| crystal | case | functional | remark | Bader charge of O (ground state) [e] |
|---|---|---|---|---|
| aminated (001) surface of monoclinic HfO2 with 3.8 bridging NH2 and 3.8 bridging OH groups per nm² | O atom (bonded to 2 O) of intact adsorbed O3, surface coverage 0.95 nm⁻² | r²SCAN on r²SCAN+rVV10 geometries | the surface is metastable, as it has a lower form; at best metastable, as a reacted form is lower; a bond of the surface opens | -0.06 |